At the r²SCAN+rVV10 level, Tl2UO2F4 (C2/m) shows a mean Bader basin volume (Tl) of 26.7 Å³, a mean Bader basin volume (U) of 14.5 Å³, a mean Bader basin volume (O) of 15.2 Å³ and a mean Bader basin volume (F) of 14.3 Å³.
According to DFT (r2SCAN), Mg8Ag2In (C2/m) has a resistivity times mean free path along worst axis of 17.3 ×10⁻¹⁶ Ω m².